Simulation summary

triclinic ordered Ge$_{0.1875}$Si$_{0.8125}$(0 1 1) surface [P1] | r²SCAN (remark: may be polar) | surface energy per unit area: 1.52 J m⁻²
hexagonal ditantalum nitride [P$\bar{3}$1m] | r2SCAN, intrinsic part, bands filled at 300 K | r2SCAN spin Hall conductivity with spin polarization parallel to the spin current: 96 ħ/e S/cm | σ$_{SH}$ (r2SCAN): -386 ħ/e S/cm
orthorhombic GaLaTe$_2$(1 3 1) surface [Cmcm] | r2SCAN+rVV10 | E$_{vac}$ − E$_F$: 3.31 eV
rhombohedral N$_2$ScZr [R$\bar{3}$m] | r²SCAN | formation enthalpy: -2.10 eV atom⁻¹